Computed values

1. NbSb2 in C2/m, (110) facet, t_film = 13.4 Å: DFT (PBEsol) surface energy 1.28 J/m2
2. ε-FeSi in P213, (001) facet, t_film = 13.3 Å: DFT (PBE) (remark: doubtful: it includes the strain energy of another functional's geometry) surface energy 2.38 J/m2
3. Si3C in R3m, (11-20) surface, 9.9 Å film: r2SCAN meta-GGA surface energy 0.93 J/m2
4. Mo, (001) facet, t_film = 11.0 Å: SevenNet-l3i5 (machine-learned potential) surface energy 3.58 J/m2 [measured: Mo (Im-3m): mean surface energy = 1.96 J/m² (solid at melting point)]